Computed values

NiAl in Pm-3m, free-standing 0.79 nm diameter [100] nanowire, 12 atoms per repeat, as Al6Ni6, 300 K, current along the wire by RPBE on rescaled r²SCAN geometries (remark: not checked against measurements; functionals differ widely on its moments; its moments gain little, and may vanish with more k-points) -> ballistic conductance 6.87 G₀, ballistic conductance per cross-sectional area 1.04 ×10¹⁵ S/m², ratio to the bulk's ballistic conductance per area 1.08, ratio to the bulk's conductivity (at the same constant relaxation time) 0.606
amorphous In-Ga oxide (In:Ga = 1:5), H atom (neighbours Ga at 1.64 Å (which has 4 O), Ga at 1.83 Å (4 O); nearest O at 2.41 and 2.60 Å) at an O vacancy holding one H (charge 0; as H on metal; the missing O was bonded to 3 Ga; nearest metals Ga at 1.7 Å, Ga at 1.9 Å, Ga at 2.2 Å, In at 3.1 Å and Ga at 3.4 Å) by r2SCAN meta-GGA (remark: a learned potential made the glass; this form is never the stable one in HSE06) -> net s spin on the atom (in its PAW sphere) 0.003 electrons
amorphous SiO2 with a surface OH density of 4.1 nm⁻², C atom (in C5H13O2Si; bonded to 2 H, C and Si) of the adsorbed product of the step O-H* + Si(nPr)(OMe)3 → O-Si(nPr)(OMe)2* + MeOH, θ = 0.69 nm⁻² by r²SCAN ΔSCF on r²SCAN+rVV10 geometries (remark: its lab check passed, but had no case like this; one small patch, and a learned potential made the glass; the surface is metastable, as it has a lower form; the product may have lower forms) -> core-level C 1s binding energy (from the vacuum level of the adsorbate-free surface, calibrated to one measured line) 290.38 eV
sinoite (Si2N2O), O-H pair (O_N–H_i), charge +1, spin 1/2, about C1 symmetry, nucleus: Si with 1 O at 1.62 Å and 3 N at 1.72 to 1.73 Å, 2.85 Å from the atom with the most spin by HSE06 hybrid DFT (remark: this charge is never the stable one; the isotropic part lacks core polarization) -> isotropic ²⁹Si hyperfine coupling a -1.18 MHz, axial ²⁹Si hyperfine coupling b (A∥ = a + 2b) -0.54 MHz
indium substituting for a single nickel atom 0.7 Å beneath the nickel-terminated (100) surface of delta-Ni2Si, unit cell with b < a < c, In leaves the site during geometry optimization by RPBE on rescaled rev-vdW-DF2 geometries (remark: the same calculation in rev-vdW-DF2 missed its lab check on pure metals; the clean slab may be magnetic) -> substitution energy (In taken from gaseous InH3 minus 3/2 H2, Ni returned to ferromagnetic solid Ni) -1.61 eV
InP, substitutional Sb impurity at the In site (Sb_In) by HSE06 hybrid DFT -> zero phonon line (hole capture at charge +1) 0.85 eV, relaxation energy (hole capture at charge +1) 0.31 eV, mean phonon energy (hole capture at charge +1) 32 meV, lower bound on the Huang Rhys factor (hole capture at charge +1) 9.8, classical barrier to nonradiative capture (hole capture at charge +1) 0.24 eV, emission peak if radiative (hole capture at charge +1) 0.54 eV
wz-GaN with a cation-site B concentration of 2.08%, unstressed, disorder represented by a single Ga47BN48 quasirandom cell by HSE06 hybrid DFT (remark: not checked against measurements) -> longitudinal sound speed along c at open circuit 8.22 km/s
H-covered Si0.75Ge0.25(001)-2×1, coherently strained to Si (−1.0% in-plane strain), reaction H* + H* → H2(g) (recombinative desorption) at the two atoms of one dimer (Ge-H and Ge-H), 2.36 nm² slab cell by transition-state theory on HSE06-D3(BJ)//r²SCAN+rVV10 (remark: r2SCAN+rVV10 missed its lab check on barriers; one random arrangement of the alloy) -> log10 of the rate constant of crossing the barrier in s⁻¹ (400 °C) -2.9, log10 of the rate constant of crossing the barrier in s⁻¹ (600 °C) 0.9, log10 of the rate constant of crossing the barrier in s⁻¹ (800 °C) 3.3, log10 of the rate constant of crossing the barrier in s⁻¹ (1000 °C) 5.0
imidazole adsorbed on bare Mo(110), molecularly adsorbed at 0.89 per nm² by vdW-DF2 (remark: the same calculation in r2SCAN+rVV10 missed its lab check) -> adsorption energy (negative if bound) -1.04 eV
antipolar orthorhombic Hf0.5Zr0.5O2 (space group Pbca) in which gadolinium and gallium substitute for 6.25% and 6.25% of the cations, respectively, and 3.12% of the oxygen sites are left empty to compensate, unstressed, disorder represented by a single Hf14Zr14Gd2Ga2O62 quasirandom cell by r2SCAN meta-GGA (remark: not checked against measurements) -> shortest edge of the pseudocubic cell 5.049 Å, middle edge of the pseudocubic cell 5.111 Å, longest edge of the pseudocubic cell 5.248 Å
hexagonal SiC (4H, P6₃mc) with 1.0×10²¹ As atoms/cm³ occupying 2.08% of the Si positions, neutral dopant in a periodic supercell, quasi-cubic site with 4 C neighbors, undoped r2SCAN lattice parameters, 3m site symmetry, without SOC by LAK on r²SCAN geometries (remark: not checked against measurements; another form is close in energy, and other methods may prefer it) -> shift on doping of the lowest level into which the conduction band edge splits -0.130 eV, spectral weight of the lowest level into which the conduction band edge splits 24 %, shift on doping of the second-lowest level into which the conduction band edge splits -0.061 eV, spectral weight of the second-lowest level into which the conduction band edge splits 72 %
non-crystalline InGaZnO4 formed by cooling at 270 kelvin per picosecond, Zn atom (bonded to 4 O; 2.52 Å from the defect) at interstitial H (charge -1; as H on metal; nearest metals Ga at 1.6 Å, Zn at 2.5 Å, Zn at 2.8 Å, Ga at 3.1 Å and Ga at 3.2 Å) by LAK on r²SCAN geometries (remark: such values missed their lab check; a learned potential made the glass; usually not the lowest form at this charge) -> quadrupole coupling C_Q of ⁶⁷Zn 27.4 MHz
a single Cu adatom on Ru(0001) with Ni in a quarter of its top layer by transition-state theory on r²SCAN+rVV10 (remark: not checked against measurements; the program warned about an electronic state; the added element's arrangement is assumed) -> rate per path of hopping in the easiest direction (25 °C) 4.7e+09 s⁻¹, rate per path of hopping in the easiest direction (100 °C) 1.6e+10 s⁻¹, rate per path of hopping in the easiest direction (250 °C) 6.5e+10 s⁻¹
bixbyite In2O3 in Ia-3, vanadium (V, which isn't a vacancy) on In's site, on the In site with 6 O neighbours at a mean 2.19 Å, net spin 1 μB at charge +1 and 2 μB at charge 0 by DD-r²SCAN (remark: the host also self-traps holes; such values missed their lab check) -> vertical emission energy if radiative (hole capture at charge 0) 1.40 eV
amorphous multicomponent oxide with In, Ga and Zn cations in a mole ratio of 1:3:2, O atom (bonded to 2 In, 1 Ga and 1 Zn; 3.88 Å from the defect) at interstitial H (charge -1; as H on metal; nearest metals Zn at 1.6 Å, Ga at 2.2 Å, Zn at 2.7 Å, Ga at 2.9 Å and In at 3.0 Å) by r2SCAN meta-GGA (remark: such values missed their lab check; a learned potential made the glass; usually not the lowest form at this charge) -> quadrupole coupling C_Q of ¹⁷O 2.80 MHz, field-gradient asymmetry η 0.36
freestanding (-101)-oriented monoclinic ZrO2 (P21/c) thin film with a thickness of 8 cation layers, adsorbate density 3 H2O/35 Å² on each face by r²SCAN+rVV10 (remark: not checked against measurements) -> mean bond length in cation layer 1 (counted from the surface, mean of both faces) 2.140 Å, mean bond length in cation layer 2 (counted from the surface, mean of both faces) 2.135 Å, mean bond length in cation layer 3 (counted from the surface, mean of both faces) 2.139 Å, mean bond length in cation layer 4 (counted from the surface, mean of both faces) 2.140 Å
4H-SiC, substitutional Hg impurity at the Si site (Hg_Si), at the h site of Si, total magnetic moment 1 μ_B for q = -1 and 0 μ_B for q = -2 by HISS (remark: such values missed their lab check) -> emission width at 0 K (electron capture at charge -1) 0.35 eV, emission width at 0 K (hole capture at charge -2) 0.33 eV
amorphous multicomponent oxide with In, Ga and Zn cations in a mole ratio of 2:1:2, O atom (bonded to 2 In and 1 Ga; 2.59 Å from the defect) at interstitial H (charge -1; as a hydroxyl; nearest metals Zn at 2.6 Å, In at 2.7 Å, In at 2.7 Å, In at 2.8 Å and Zn at 3.0 Å) by r2SCAN meta-GGA (remark: such values missed their lab check; a learned potential made the glass; metals trap two of the electrons, and in HSE06 such forms are almost never as stable as charge +1; includes a lasting rearrangement of the glass) -> quadrupole coupling C_Q of ¹⁷O 5.20 MHz, field-gradient asymmetry η 0.51
the gas-phase dissociative electron attachment e⁻ + AlH2(OH) → AlH2 + OH⁻ by ωB97M-V//ωB97X-D3(BJ) (remark: not checked against measurements) -> thermochemical threshold energy at 0 K 3.88 eV
free-standing rs-GaN(110) (bulk space group Fm-3m, thickness of 3 cation layers), without adsorbed species by LDA on r²SCAN+rVV10 geometries (remark: not checked against measurements) -> energy of the crystal that it was cut from relative to the bulk wurtzite (P63mc) phase 872.5 meV per cation
LaNi2Si in R-3m, structure optimized with r2SCAN by r²SCAN+SOC -> ballistic conductance per area (across the (0001) plane) 0.367 ×10¹⁵ S/m², ballistic conductance per area (across the (10-10) plane) 0.734 ×10¹⁵ S/m², ballistic conductance per area (across the (11-20) plane) 0.717 ×10¹⁵ S/m², ballistic conductance per area (across the (10-11) plane) 0.732 ×10¹⁵ S/m²
gaseous Mo(EtCp)2H, name: bis(ethylcyclopentadienyl)hydridomolybdenum by binary-encounter-Bethe (BEB) theory on Hartree-Fock orbitals with an ωB97M-V threshold (remark: not checked against measurements; Hartree-Fock's electronic state may differ from DFT's) -> peak total electron-impact ionization cross section 38.1 Å², electron energy at the peak of the ionization cross section 72 eV
Si3N4 in P63/m, β-Si3N4 type, (10-10) biaxial tension with equal in-plane strains, zero stress along the plane normal by r2SCAN meta-GGA (remark: on a k-mesh that may miss the band edges) -> theoretical band gap (at 10% biaxial strain) 2.85 eV, theoretical band gap (at 12% biaxial strain) 2.44 eV, theoretical band gap (at 13% biaxial strain) 2.24 eV, theoretical band gap (at 13.5% biaxial strain) 2.15 eV
amorphous HfO2 and amorphous SiO2 between TiN(001) electrodes with 1.7 more O per nm², N atom (bonded to 1 Al at 2.02 Å, 4 Ti at 2.14 to 2.23 Å and 1 Hf at 2.33 Å; bonded to the added Al; in the electrode's outer plane against the amorphous HfO2) at Al on Ti's site (in the electrode's outer plane against the amorphous HfO2) in a stack by r²SCAN ΔSCF (remark: atoms' shifts narrowly missed their lab check; one small model of the interface) -> core-level N 1s binding energy (from the Fermi level, calibrated to one measured line) 396.92 eV, core-level N 1s binding-energy shift (relative to the mean line inside the electrode without the defect) -0.26 eV
isolated neutral Cu–As diatomic system, lowest state found, referenced to the free atoms by scalar-relativistic LDA (remark: not checked against measurements) -> interaction energy (0.6 Å apart) 828.2 eV, interaction energy (0.7 Å apart) 477.9 eV, interaction energy (0.8 Å apart) 282.9 eV, interaction energy (0.9 Å apart) 164.3 eV, interaction energy (1 Å apart) 96.23 eV, interaction energy (1.1 Å apart) 57.50 eV
Pt in Fm-3m, substitutional Te on the Pt site at the (111) intrinsic stacking fault by r2SCAN meta-GGA -> Bader charge of Te (on the site nearest the fault plane) 0.82 e, distance from Te to its nearest atom (on the site nearest the fault plane) 2.821 Å, Bader charge of Te (far from the fault) 0.85 e, distance from Te to its nearest atom (far from the fault) 2.809 Å, relaxation volume (far from the fault) 6.0 Å³
Al adatom on fcc Al(311), non-reconstructed surface by PBEsol + transition-state theory with an assumed prefactor (remark: the same calculation in r2SCAN missed its lab check; no saddle was resolved above the path's highest minimum; the saddle point is unconfirmed) -> log10 of the defect's own diffusion coefficient in cm²/s at 300 °C (along [0-11]) -5.2, log10 of the surface mass-transport diffusivity δD in cm³/s at 100 °C (along [0-11]) -18.0, log10 of the surface mass-transport diffusivity δD in cm³/s at 300 °C (along [0-11]) -15.4, log10 of the surface mass-transport diffusivity δD in cm³/s at 400 °C (along [0-11]) -14.7
amorphous In-Zn oxide (In:Zn = 1:3), In atom (neighbours O at 2.09, 2.13, 2.16, 2.17 and 2.29 Å; nearest metal Zn at 3.00 Å; 2.59 Å from the defect) at an O vacancy (charge +1; the missing O was bonded to 1 In and 3 Zn; nearest metals Zn at 1.8 Å, Zn at 2.0 Å, Zn at 2.4 Å, In at 2.6 Å and Zn at 3.1 Å) by LAK on r²SCAN geometries (remark: a learned potential made the glass; it may ionize in a larger cell; this form is never the stable one in HSE06) -> net s spin on the atom (in its PAW sphere) 0.002 electrons, net p spin on the atom (in its PAW sphere) -0.001 electrons, net d spin on the atom (in its PAW sphere) 0.002 electrons
two H at a single O vacancy site in amorphous In Ga Zn oxide with In, Ga and Zn in the atomic ratio 3:1:1, mean over sites, Fermi level at the conduction band minimum, against ½O2 and ½H2 by HSE06 (relaxed in HSE06) (remark: a learned potential made the glass; not checked against measurements) -> formation energy (charge +2) 2.14 eV, formation energy (charge 0) 3.76 eV
wurtzite GaN co-doped with Mg (25% of cation sites) and Zr (25% of cation sites), no applied stress, one quasirandom Ga24Mg12Zr12N48 supercell, single-domain homogeneous reversal by way of the h-BN-type structure by HSE06 on r²SCAN+rVV10 geometries -> theoretical band gap (at the transition state) 2.31 eV
an isolated pair of neutral Ga and Kr atoms, lowest electronic state found, relative to the separate atoms by scalar-relativistic r²SCAN (remark: not checked against measurements) -> interaction energy (0.25 Å apart) 11295.0 eV, interaction energy (0.3 Å apart) 7327.4 eV, interaction energy (0.35 Å apart) 4877.2 eV, interaction energy (0.4 Å apart) 3407.3 eV, interaction energy (0.45 Å apart) 2440.0 eV, interaction energy (0.5 Å apart) 1778.7 eV
SiH4 on the Mo/Si-terminated (110) surface of tetragonal MoSi2 by r²SCAN+rVV10//rev-vdW-DF2 (remark: the same calculation in rev-vdW-DF2 missed its lab check) -> adsorption energy (negative if bound) -1.41 eV